Computed values

InHgNaBr6 in P312 was studied in PET-OMat-S+D3(BJ) (machine-learned potential) (remark: without LO-TO splitting), where its highest phonon wavenumber at q = 0 (without LO–TO splitting) equals 171 1/cm.